Simulation summary

BaCoGa6 (P4/mmm), at 5 GPa by r2SCAN meta-GGA → average DOS within approximately ±0.2 eV of the Fermi level 0.431 states/eV per atom
Ti5W3CN3 (Imm2, No. 44), pressure: 2 GPa by r2SCAN meta-GGA → unit-cell edge length a 6.063 Å, length of lattice vector b 6.979 Å, lattice parameter c 6.985 Å, density ρ 9.493 g/cc, avg. NN distance rNN 2.028 Å, min. N–1NN distance 1.997 Å